Task: estimate the r2SCAN+rVV10 result for Ta3Te2 (space group I4/mmm).
Answer: spectral width of the hyperbolic region 0.27 eV, C* value in CIELAB colour space 3, lightness index L* 74, a* 0.00, CIELAB yellow-blue coordinate b* 3 and lowest principal plasma energy 1.76 eV

Q: What does HSE06 give for trigonal ZnGeTeO6 (space group P312, no. 149)?
A: The theoretical electronic band gap is 3.93 eV.

Task: estimate the r2SCAN result for tetragonal CuLiO (space group I4/mmm, no. 139).
Answer: D_calc 4.23 g/cm³ and formation energy ΔEcp relative to the most competing phases -2 meV per atom

Task: estimate the Boltzmann equation in PET-MAD, on a structure that the potential relaxed and DFT didn't result for monoclinic Si9As7 (space group P2/m, no. 10) (temperature: 300).
Answer: MLIP-BTE ⟨κ_lat⟩ at 300 K 19.06 W/(m K), κL along the highest-κL direction (BTE, MLIP, 300 K) 40.31 W/(m K), lattice thermal conductivity along the least conductive direction at 300 K (BTE, machine-learned potential) 1.06 W/(m K), ratio of maximum to minimum directional lattice thermal conductivity at 300 K from the Boltzmann transport equation with a machine learning interatomic potential 38.09, MLIP-BTE average κ_lat at 300 K with no isotope scattering 19.18 W/(m K) and mode-averaged relative phonon linewidth ⟨Γ/ω⟩ (MLFF + BTE, 300 K) 0.44 %